r2SCAN predicts that an O vacancy near the interface of orthorhombic HfO2(100) on amorphous SiO2 (5.8 Å into the orthorhombic HfO2 from interface 1, at a site bonded to 3 Hf) (remark: one site in one model; shallow levels aren't counted) has a stable charge state with the Fermi level at the VBM of orthorhombic HfO2 of 2 e and a stable charge q for EF at the CBM of orthorhombic HfO2 of -2 e.